Computed values

Ba3NF3 (space group P2_1/m, no. 11), vacancy on the fluorine sublattice, position 2e, fractional coordinates 0.65, 0.25, 0.61, with the crystal's decomposition phases as atomic reservoirs by r2SCAN with HSE06 band edges (remark: further charges may be stable) -> energy of defect formation with the Fermi level at the gap centre 0.24 eV
BaGe2P2 (space group P4_2mc, no. 105), interstitial hydrogen atom, defect formation energy minimized over growth conditions by r2SCAN with HSE06 band edges -> energy of defect formation with the Fermi level at the gap centre 1.35 eV
NbSe2Cl2 (space group P-1, no. 2), chlorine-site fluorine, 2i site, fractional coordinates 0.16, 0.99, 0.78, growth regime where this defect forms most readily by r2SCAN+rVV10 with HSE06 band edges (remark: further charges may be stable) -> energy of defect formation with the Fermi level at the gap centre 0.55 eV
Li4Ca(BO3)2 (space group Pnnm, no. 58), lithium-site magnesium, 4g (0.17, 0.45, 0), in the defect's most favourable growth limit by r2SCAN with HSE06 band edges (remark: further charges may be stable) -> energy of defect formation with the Fermi level at the gap centre -0.31 eV
ZrCoBi (space group F-43m, no. 216), bismuth-site tin, defect formation energy minimized over growth conditions by r2SCAN with HSE06 band edges -> energy of defect formation with the Fermi level at the gap centre -0.19 eV
Sr4CaO5 (space group I4/m, no. 87), calcium-site lanthanum, defect formation energy minimized over growth conditions by r2SCAN with HSE06 band edges (remark: further charges may be stable) -> energy of defect formation with the Fermi level at the gap centre -1.71 eV
antiperovskite Mg3BiN, nitrogen-on-bismuth antisite, defect formation energy minimized over growth conditions by r2SCAN with HSE06 band edges -> energy of defect formation with the Fermi level at the gap centre 2.79 eV
IrAs3 (space group Im-3, no. 204), interstitial hydrogen atom, defect formation energy minimized over growth conditions by r2SCAN with HSE06 band edges -> energy of defect formation with the Fermi level at the gap centre 1.75 eV
HfO2 (space group Pca2_1, no. 29), interstitial nitrogen atom, defect formation energy minimized over growth conditions by r2SCAN with HSE06 band edges (remark: further charges may be stable) -> energy of defect formation with the Fermi level at the gap centre 5.29 eV
Bi3Ga5O12 (space group Ia-3d, no. 230), interstitial hydrogen atom, defect formation energy minimized over growth conditions by r2SCAN with HSE06 band edges -> energy of defect formation with the Fermi level at the gap centre 0.87 eV
CaY2S4 (space group Pnma, no. 62), sulfur-site nitrogen, Wyckoff 4c, x = 0.47, y = 0.25, z = 0.12, in the chemical potential limit that most favors the defect by r2SCAN with HSE06 band edges -> energy of defect formation with the Fermi level at the gap centre 1.65 eV
YCuOSe (space group P4/nmm), Se on O's site, in the growth that favours it most by r2SCAN with HSE06 band edges -> energy of defect formation with the Fermi level at the gap centre 3.57 eV